Simulation summary

According to DFT-r2SCAN, Zr4Co2In3Sn2 intermetallic in Pbam, orthorhombic has a K0 of 101 GPa.

At the DFT-r2SCAN level, Ru5CuAl6 in Immm shows a K0 of 204 GPa.

According to DFT-r2SCAN, Sc5MgIn3 intermetallic in P6_3/mcm, hexagonal has a K0 of 68 GPa.

At the r²SCAN+rVV10 level, Na5Ge2 in R-3m shows a K0 of 23 GPa.

At the r²SCAN+rVV10 level, MgLi2SiSe4 in I-42m, tetragonal shows a K0 of 41 GPa.

According to DFT-r2SCAN, the nickel germanide Ni5Ge in Cmmm, orthorhombic has a K0 of 210 GPa.

According to DFT-r2SCAN, the cesium manganese bromide Cs3MnBr5 in I4/mcm, tetragonal has a K0 of 11 GPa.

According to DFT-r2SCAN, the sodium tin sulfide Na2SnS3 in Cmc2_1, orthorhombic has a K0 of 26 GPa.

At the r²SCAN+U level, CaCu3O4 in Pm-3n shows a K0 of 166 GPa.

At the r²SCAN+rVV10 level, In2SeS in P-6m2, hexagonal shows a K0 of 30 GPa.

According to DFT-r2SCAN, the scandium gallium sulfide Sc4GaS3 in Cmmm, orthorhombic has a K0 of 92 GPa.

According to DFT-r2SCAN, SnSiO4 in P3_121, trigonal has a K0 of 28 GPa.

At the r²SCAN+rVV10 level, Ni2Te in P4/nmm (no spin) shows a K0 of 136 GPa.

According to DFT-r2SCAN, Li3MgZn intermetallic in Cmcm, orthorhombic has a K0 of 26 GPa.

According to r²SCAN+rVV10, the scandium bismuth arsenide Sc2BiAs in P6_3/mmc, hexagonal has a K0 of 79 GPa.

At the r²SCAN+rVV10 level, La3PbC in Pm-3m shows a K0 of 66 GPa.